Calculated properties

Formula  System  Theory  Remark  Result
Pca2₁ HfO2 with 3.12% Sn on the cation sites  cell and ions relaxed to zero stress, single Hf31SnO64 SQS cell, single-domain state, 1 along the long axis, 3 along P measured from the fluorite phase  DFT (PBEsol)  not checked against measurements  elastic modulus C11 381 GPa; elastic modulus C22 397 GPa; elastic modulus C33 387 GPa; elastic modulus C23 130 GPa; elastic modulus C13 113 GPa; elastic modulus C12 149 GPa
AlN (wurtzite), Y content 4.17% of cation sites  single-domain, fully relaxed Al46Y2N48 supercell, one special quasi-random structure  DFT-LDA  not checked against measurements  elastic modulus C11 371 GPa; elastic modulus C12 143 GPa; elastic modulus C13 118 GPa; elastic modulus C33 341 GPa; elastic modulus C44 108 GPa
AlN (wurtzite), Sb content 33.3% of cation sites  single-domain, fully relaxed Al32Sb16N48 supercell, one special quasi-random structure  DFT (PBEsol)  not checked against measurements; the gap is narrow, which makes responses unsure  elastic modulus C11 226 GPa; elastic modulus C12 94 GPa; elastic modulus C13 80 GPa; elastic modulus C33 247 GPa; elastic modulus C44 66 GPa
GaN (wurtzite), Gd content 33.3% of cation sites  single-domain (0001) epitaxial film, -2% biaxial strain, alloy modeled by one Ga32Gd16N48 SQS  DFT-LDA  not checked against measurements  elastic modulus C11 226 GPa; elastic modulus C12 127 GPa; elastic modulus C13 128 GPa; elastic modulus C33 255 GPa; elastic modulus C44 43 GPa
polar orthorhombic (Pca21) HfO2 with Ba on 3.12% of the cation sites and compensating vacancies on 1.56% of the O sites  Hf31BaO63 SQS (one configuration), (001) film, in-plane strain -3% biaxial, single domain, long axis labelled 1, polarization axis labelled 3 with its sense taken from the fluorite parent  r2SCAN meta-GGA  not checked against measurements  elastic modulus C11 469 GPa; elastic modulus C22 385 GPa; elastic modulus C33 421 GPa; elastic modulus C23 153 GPa; elastic modulus C13 144 GPa; elastic modulus C12 205 GPa
HfO2 (polar orthorhombic, Pca2_1) co-doped with Gd on 3.12% and Sc on 3.12% of cation sites, with charge-compensating vacancies on 1.56% of the O sublattice  cell and ions relaxed to zero stress, single Hf30GdScO63 SQS cell, single-domain state, 1 along the long axis, 3 along P measured from the fluorite phase  r²SCAN+rVV10  not checked against measurements  elastic modulus C11 391 GPa; elastic modulus C22 400 GPa; elastic modulus C33 397 GPa; elastic modulus C23 133 GPa; elastic modulus C13 120 GPa; elastic modulus C12 155 GPa
HfO2 (polar orthorhombic, Pca2_1) co-doped with Al on 12.5% and Ti on 6.25% of cation sites, with charge-compensating vacancies on 3.12% of the O sublattice  cell and ions relaxed to zero stress, single Hf26Al4Ti2O62 SQS cell, single-domain state, 1 along the long axis, 3 along P measured from the fluorite phase  DFT (PBEsol)  not checked against measurements; the polar phase is strongly distorted  elastic modulus C11 253 GPa; elastic modulus C22 359 GPa; elastic modulus C33 339 GPa; elastic modulus C23 117 GPa; elastic modulus C13 62 GPa; elastic modulus C12 112 GPa
GaN (wurtzite), B content 8.33% of cation sites  single-domain (0001) epitaxial film, 0% biaxial strain, alloy modeled by one Ga44B4N48 SQS  r²SCAN+rVV10  not checked against measurements  elastic modulus C11 385 GPa; elastic modulus C12 140 GPa; elastic modulus C13 103 GPa; elastic modulus C33 417 GPa; elastic modulus C44 104 GPa
polar orthorhombic (Pca21) Hf0.5Zr0.5O2  Hf16Zr16O64 SQS (one configuration), (001) film, in-plane strain +1% biaxial, single domain, long axis labelled 1, polarization axis labelled 3 with its sense taken from the fluorite parent  DFT (PBEsol)  not checked against measurements  elastic modulus C11 333 GPa; elastic modulus C22 378 GPa; elastic modulus C33 360 GPa; elastic modulus C23 119 GPa; elastic modulus C13 99 GPa; elastic modulus C12 121 GPa
AlN (wurtzite), Y content 8.33% of cation sites  single-domain (0001) epitaxial film, 0% biaxial strain, alloy modeled by one Al44Y4N48 SQS  DFT (PBEsol)  not checked against measurements  elastic modulus C11 334 GPa; elastic modulus C12 138 GPa; elastic modulus C13 115 GPa; elastic modulus C33 301 GPa; elastic modulus C44 100 GPa
polar orthorhombic (Pca21) HfO2 with N on 3.12% of the anion sites and compensating vacancies on 1.56% of the O sites  (111) film at -2% biaxial strain, Hf32O61N2 cell, single domain, axis 1 the long one and 3 along the polarization as counted from fluorite  DFT-LDA  not checked against measurements  elastic modulus C11 462 GPa; elastic modulus C22 427 GPa; elastic modulus C33 421 GPa; elastic modulus C23 155 GPa; elastic modulus C13 159 GPa; elastic modulus C12 200 GPa
polar orthorhombic (Pca21) HfO2 with La on 6.25% of the cation sites and compensating vacancies on 1.56% of the O sites  Hf30La2O63 SQS (one configuration), (111) film, in-plane strain +2% biaxial, single domain, long axis labelled 1, polarization axis labelled 3 with its sense taken from the fluorite parent  DFT (PBEsol)  not checked against measurements  elastic modulus C11 262 GPa; elastic modulus C22 341 GPa; elastic modulus C33 344 GPa; elastic modulus C23 106 GPa; elastic modulus C13 72 GPa; elastic modulus C12 93 GPa
Hf0.5Zr0.5O2 (polar orthorhombic, Pca2_1) co-doped with La on 6.25% and Ce on 3.12% of cation sites, with charge-compensating vacancies on 1.56% of the O sublattice  cell and ions relaxed to zero stress, single Zr15Hf14La2CeO63 SQS cell, single-domain state, 1 along the long axis, 3 along P measured from the fluorite phase  r²SCAN+rVV10  not checked against measurements  elastic modulus C11 350 GPa; elastic modulus C22 364 GPa; elastic modulus C33 369 GPa; elastic modulus C23 127 GPa; elastic modulus C13 116 GPa; elastic modulus C12 138 GPa
wurtzite AlN co-doped with Zn (8.33% of cation sites) and Hf (8.33% of cation sites)  single-domain (0001) epitaxial film, +1% biaxial strain, alloy modeled by one Al40Zn4Hf4N48 SQS  DFT (PBEsol)  not checked against measurements  elastic modulus C11 325 GPa; elastic modulus C12 128 GPa; elastic modulus C13 114 GPa; elastic modulus C33 271 GPa; elastic modulus C44 102 GPa
ZrO2 (polar orthorhombic, Pca2_1) co-doped with Gd on 6.25% and Ti on 3.12% of cation sites, with charge-compensating vacancies on 1.56% of the O sublattice  cell and ions relaxed to zero stress, single Zr29Gd2TiO63 SQS cell, single-domain state, 1 along the long axis, 3 along P measured from the fluorite phase  r²SCAN+rVV10  not checked against measurements  elastic modulus C11 345 GPa; elastic modulus C22 373 GPa; elastic modulus C33 372 GPa; elastic modulus C23 127 GPa; elastic modulus C13 110 GPa; elastic modulus C12 139 GPa
wurtzite AlN carrying Ti on the cation sublattice at 4.17% site occupancy and C on the anion sublattice at 4.17% site occupancy  single-domain, fully relaxed Al46Ti2C2N46 supercell, one special quasi-random structure  DFT-LDA  not checked against measurements  elastic modulus C11 385 GPa; elastic modulus C12 147 GPa; elastic modulus C13 116 GPa; elastic modulus C33 348 GPa; elastic modulus C44 113 GPa